Calculated properties

GLLB-SC run on Pb₅CdS₆ [P3̄m1] finished: computed electronic band gap = 1.3 eV
RPA@r2SCAN run on Pb₂SiO₄ [I4/mmm] finished: ΔE_f = -1.8 eV per atom [expt.: Pb2SiO4 (phase not stated): formation enthalpy = -1363.1 kJ/mol (298 K)]
rVV10 run on SnBr₃ [C2/m] (remark: without LO-TO splitting) finished: highest optical phonon frequency at Γ = 244 cm^-1
HSE run on CsAg₂Bi [Pmmn], on the lattice of CsNa2Bi finished: electronic density of states near the Fermi level (within about 0.4 eV) = 0.118 states/eV per atom, largest normal-mode wavenumber at the simulation cell's Brillouin-zone center = 120.6 cm^-1